DFT results

Ti6Fe2Co3Ir in I4mm, -3% biaxial strain in the (110) plane by r²SCAN -> density of states within about 0.4 eV of the Fermi level 0.565 states/eV per atom, spin polarisation near the Fermi level 54.37 %, largest spin moment on one atom 1.429 μB
trigonal Li2MgNi3H9 in P-3m1, No. 164, -3% biaxial strain in the (0001) plane by HSE -> density of states within about 0.4 eV of the Fermi level 0.103 states/eV per atom
hexagonal Ti2CoAl3 in P6_3/mmc, No. 194 by GGA-PBEsol -> density of states within about 0.4 eV of the Fermi level 0.972 states/eV per atom, spin polarisation near the Fermi level 2.02 %, largest spin moment on one atom 0.474 μB
L12 PtNi3 in Pm-3m, No. 221, spins ferromagnetic by OFR2 -> density of states within about 0.4 eV of the Fermi level 1.383 states/eV per atom, spin polarisation near the Fermi level -54.80 %, largest spin moment on one atom 0.737 μB
trigonal CaCu2Zn3O6 in P31m, No. 157 by r²SCAN -> density of states within about 0.4 eV of the Fermi level 0.255 states/eV per atom, spin polarisation near the Fermi level -79.60 %, shear modulus (Hill average) 15.50 GPa, Young's modulus (Hill average) 44.75 GPa, elastic constant C11 166.0 GPa, elastic constant C12 114.6 GPa
orthorhombic VRh in Pmma, No. 51, on the lattice of TaRh by N12 -> density of states within about 0.4 eV of the Fermi level 1.445 states/eV per atom
rhombohedral Sn3CuAg2 in R-3c, No. 167 by rMS-RPBEl -> density of states within about 0.4 eV of the Fermi level 0.364 states/eV per atom
tetragonal SnC9Si2 in P-4m2, No. 115, +2.4% uniaxial strain along [110] by r²SCAN -> density of states within about 0.4 eV of the Fermi level 0.031 states/eV per atom, energy relative to the unstrained cell 6.173 meV/atom, uniaxial stress, positive in tension 9.846 GPa